Computed values

At the HSE06@PBE level, a (11-20) thin film of B<sub>2</sub>NP (≈7-Å-thick layer with the outermost P substituted by As, indices in the ordered crystal's lattice basis) shows an ionization energy of 5.2 eV.

Measurements on AlAs (F-43m) find an ionisation energy of 6 eV. According to HSE06@PBE, the (10-10) surface plane of wurtzite AlAs (17.4 Å thick layer) has an ionization energy of 5.7 eV.

At the r2SCAN level, the (010) surface plane of AlGaS<sub>3</sub> (Cc, No. 9) (6.4 Å thick layer) shows an ionization energy of 6.2 eV.

At the HSEsol level, a neutral selenium vacancy defect in a sheet of ZrSSe (calculated in a cell of 36 atoms) shows an ionization energy of 5.1 eV.